Calculated properties

Compound	System	Theory	Remark	Most stable charge state for E_F at the valence band maximum of monolayer MoS₂ [e]	Stable defect charge at E_C − E_F = 0 in 1L MoS₂ [e]
Mo_Al near the amorphous Al₂O₃/MoS₂ monolayer heterointerface	site in the amorphous Al₂O₃ film, 5.0 Å off interface 1, CN = 4 (O)	TASK	one site in one model; shallow levels aren't counted; includes a wider rearrangement of the stack	2	1